Computed values

| Formula | Case | Theory | Remark | Result |
|---|---|---|---|---|
| the reaction Ir(cyclo[CH2CHCHCHCHCH])* → Ir* + cyclo[CH2CHCHCHCHCH]* on Ir(111) | - | rev-vdW-DF2 | - | breaking Ir-C bond distance at the TS 2.31 Å; magnitude of the TS imaginary frequency with the slab atoms held fixed 51 cm^-1; q_ads(TS), net Bader charge -0.18 e; ZPE correction to Ea,fwd -0.07 eV |
| gas-phase reaction PF3 → PF2 + F | - | ωB97M(2)//PBE0-D3(BJ) | - | ΔH_rxn at 298 K 545.8 kJ/mol |
| molybdenum disilicide(3 2 0) slab | C11b structure, unreconstructed, vicinal to (110) | DFT (PBEsol) | not checked against measurements | E_vac − EF 4.45 eV |
| a shorted capacitor of wurtzite AlN (0001) between Zr(0001) electrodes | 8 cation planes thick, hcp Zr strained to fit the film, single domain, planes counted from the interface that the polarization points away from | r2SCAN+rVV10 | not checked against measurements; an electrode reconstructed; an interface reacted | out-of-plane component of the cation–anion relative polar displacement for cation layer 7 0.60 Å; out-of-plane component of the cation–anion relative polar displacement for cation layer 8 0.62 Å |